Simulation summary

Task: estimate the LDA result for monoclinic Sn3SeTeS (space group #5) (remark: doubtful: it includes the strain energy of another functional's geometry).
Answer: ΔE_mix vs. Immm Sn3SeTe2 and Immm Sn3SeS2 32.78 meV atom⁻¹

Task: estimate the PBEsol result for orthorhombic TiNb2WP4 (titanium niobium tungsten phosphide) (space group #25).
Answer: enthalpy of formation -0.98 eV/atom